Simulation summary

r²SCAN+rVV10 gives the reaction O-H* + MoO2Cl2 → O-MoO2Cl* + HCl at a full inhibitor layer of 1-octanethiol (bound by OctSH + OH* → C8H17S* + H2O; 4.5 per nm²), less one molecule per cell, on a-Al2O3 (7.2 OH/nm²) (lateral cell area: 1.11 nm²) (remark: one patch of a glass that a learned potential made; the slab has a lower form) a reacting H-Cl distance at the transition state of 1.92 Å, a reacting Mo-O distance at the transition state (shorter of two) of 2.06 Å, a reacting Mo-O distance at the transition state (longer of two) of 2.07 Å, a reacting O-H distance at the transition state of 1.02 Å and a reacting Mo-Cl distance at the transition state of 3.42 Å. r²SCAN+rVV10 gives the reaction O-H* + MoCl5 → O-MoCl4* + HCl at a full inhibitor layer of bis(dimethylamino)dimethylsilane (bound by SiMe2(NMe2)2 + H* → SiC4H12N* + C2H7N; 2.1 per nm²), less one molecule per cell, on amorphous SiO2 with 4.1 OH per nm² (1.45 nm² cell) (remark: one patch of a glass that a learned potential made; the reference layer relaxed to a lower form; the slab has a lower form) a reacting H-Cl distance at the transition state of 1.41 Å, a reacting Mo-O distance at the transition state of 2.04 Å, a reacting O-H distance at the transition state of 1.42 Å and a reacting Mo-Cl distance at the transition state of 2.68 Å. r²SCAN+rVV10 predicts that the reaction O-H* + MoO2Cl2 → O-MoO2Cl* + HCl at a full inhibitor layer of butanethiol (bound by BuSH + OH* → C4H9S* + H2O; 2.7 per nm²), less one molecule per cell, on amorphous TiO2 with 4.1 OH per nm² (1.46 nm² cell) (remark: one patch of a glass that a learned potential made) has a reacting H-Cl distance at the transition state of 1.42 Å, a reacting Mo-O distance at the transition state of 1.89 Å, a reacting O-H distance at the transition state of 1.41 Å and a reacting Mo-Cl distance at the transition state of 2.74 Å.